O$_{2}$/porous h-BN (one molecule, free-standing monolayer, one six-atom ring removed, one H on each of the 6 pore-edge atoms) by r²SCAN+rVV10 (remark: r2SCAN+rVV10 missed its lab check on the few such cases measured; bonds of the sheet break open; the molecule pulls one of the sheet's atoms from its place; one such state, which may not be the lowest) -> energy relative to the free gas (dissociated and chemisorbed) -6.78 eV
single H$_{2}$S molecule on suspended graphene with one H-terminated nanopore (one six-atom ring missing, one H on each of 6 rim atoms) by HSE06-D3(BJ) on r²SCAN+rVV10 geometries (remark: r2SCAN+rVV10 missed its lab check on the few such cases measured; partly strain, at r2SCAN+rVV10's lattice constant) -> ΔE$_{TS}$ for permeation (vs. free gas) 2.95 eV, activation energy for permeation from the physisorbed state 3.28 eV